DFT results

ordered Ta3Sn0.5Si0.5 (Pm-3)
functional: r²SCAN
volume: 17.6 Å³ per atom

GeO (P4/nmm), 2D form, 1 layer
functional: LDA
electron affinity: 3.82 eV

Ni (Im-3m)
functional: WC
density of states within about 0.4 eV of the Fermi level: 1.999 states/eV per atom
spin polarisation near the Fermi level: -43.81 %
largest spin moment on one atom: 0.512 μB
lab value: Ni (fcc, Fm-3m): ordered moment = 0.6 μB (for Ni, 0 K, neutron diffraction)

NaBiS2 (R-3m), (11-20) surface, 8.1 Å film
functional: r²SCAN
ionization energy: 4.94 eV

ScInGa2O6 (R3)
functional: r²SCAN
remark: doubtful
hole mass (harmonic mean over directions): 1.925 m_e

NbW2Mo(010) surface (Cmm2), 4.5 Å film
functional: revPBE
density of states within about 0.2 eV of the Fermi level: 0.862 states/eV per atom

ordered AlSb0.25As0.75 (P-43m)
functional: r²SCAN
electron effective mass: 0.20 electron masses

wurtzite InSb(10-10) surface, 8.0 Å film
functional: WC
electron affinity: 3.79 eV
lab value: InSb (phase not stated): electron affinity = 4.59 eV (77 K)

Pd(001) surface (Fm-3m), 5.9 Å film
functional: revPBE
remark: doubtful: it includes the strain energy of another functional's geometry
surface energy: 1.36 J/m²
lab value: Pd (fcc, Fm-3m): mean surface energy = 2.1 J/m²

ordered In0.5Ga0.5S (R3m)
functional: PBEsol+D3
volume: 22.7 Å³ per atom

Sc5AlN6 (P31m)
functional: PBE
remark: doubtful: the cell and its end members may not have kept one structure
energy of mixing from AlN and ScN in the P63mc structure: 66.76 meV/atom

CaMgO4 (P21/c)
functional: HSE06@PBE
calculated band gap: 5.78 eV